Computed values

Formula  Symmetry  Case  Functional  Remark  Result
UCu2  Cmcm  -  rVV10  -  total magnetic moment per atom 0.8 μB/atom
W$_2$Ir$_3$Pt$_3$  #187  -  MS0  doubtful: it includes the strain energy of another functional's geometry  E$_{form}$ -0.3 eV/atom
AgIn$_2$AsS$_4$  #31  -  DFT (PBEsol)  -  electronic density of states near the Fermi level (within about 0.4 eV) 0.255 states/eV per atom
Y4SeS3  Cmmm  -  PET-OMAD-S (machine-learned potential)  -  volume 21 Å3/atom
Mn$_{23}$Si$_6$  #225  under an applied pressure of 1.5 GPa  SevenNet-l3i5 (machine-learned potential)  -  longitudinal wave velocity of the polycrystalline aggregate 6.454 km s⁻¹; aggregate shear-wave velocity V$_S$ 3.356 km s⁻¹; Debye temperature (elastic) 490.6 K
Sr2AuO2I  R-3m  -  r2SCAN meta-GGA  -  volumetric mass density 5.886 g/cm^3; average nearest-neighbour interatomic distance 2.399 Å; unit-cell parameter a 4.135 Å; c-axis lattice parameter 30.36 Å; average nearest-neighbor distance at the 3-coordinate Sr site 2.445 Å
C16H14IN3S2  P1  -  r2SCAN+D3(BJ)  -  volume 11 Å3/atom
BiGa2AlN4  I-4  -  HSE06 hybrid DFT  -  calculated smallest valence-to-conduction band gap at the same k-point 1.948 eV
Ta2WB6  R-3m  +2% uniaxial strain along [11-20]  MS-PBEl  -  electronic density of states near the Fermi level (within about 0.2 eV) 0.368 states/eV per atom; strain energy E$_s$ 5.291 meV atom⁻¹; σ$_{uniaxial}$ (tensile > 0) 9.291 GPa
Cu6GeO8  Fm-3m  at 6 GPa  rMS-RPBEl  -  electronic density of states near the Fermi level (within about 0.4 eV) 0.424 states/eV per atom
TiW$_2$AlC$_2$  #194  -  LAK  -  electronic density of states near the Fermi level (within about 0.4 eV) 0.410 states/eV per atom
Mg2Fe2Ge2N  C2/m  -  PET-MAD-S 1.6 (machine-learned potential)  -  volume 14 Å3/atom
TaCr$_8$  #139  -  DFT (PBEsol)  -  volume 12 Å3/atom
Pt$_3$AgZn$_2$  #123  -  GAM  -  E$_{form}$ -0.4 eV/atom
SrAl2SnO6  P4/mmm  -  HSE06 hybrid DFT  doubtful: it includes the strain energy of another functional's geometry  E$_{form}$ -2.3 eV/atom
SiCl$_3$  #148  -  DD-r2SCANH  -  calculated bandgap energy 8.5 eV
LaPtGaN  #129  [100] axis strained by +2.4%, remaining dimensions unchanged  SCAN  -  electronic density of states near the Fermi level (within about 0.2 eV) 0.305 states/eV per atom
cubic magnesium germanide  -  -  PET-OMat-S (machine-learned potential)  -  volume 22 Å3/atom
Hf5S2Se4Te4  P3m1  -  HSE06+D3(BJ)  doubtful: it includes the strain energy of another functional's geometry  E$_{form}$ -1.4 eV/atom
Cd4ZnSe5  I-4  -1.2% biaxial strain in the (001) plane  HSE06 hybrid DFT  -  unit-cell parameter a 9.451 Å; c-axis lattice parameter 6.154 Å; volumetric mass density 5.497 g/cm^3; average nearest-neighbour interatomic distance 2.560 Å; distance from zinc to the closest atom in its first coordination shell 2.473 Å; longest Zn–neighbour distance in the first coordination sphere 2.473 Å
VHfCN  R3m  +0.75% uniaxial strain along [1-100]  DFT (PBEsol)  -  volume 10 Å3/atom
Sr$_2$Cu$_2$HgO$_2$Se$_2$  #139  -  DFT (PBEsol)  -  calculated bandgap energy 0.0 eV
HgZnSeTe  #9  -  PET-OMAD-S (machine-learned potential)  -  K$_0$ 50 GPa
C$_{10}$H$_{12}$N$_4$O$_5$Se  #1  -  rVV10  -  lowest zone-centre optic mode frequency (negative when imaginary) 64.91 1/cm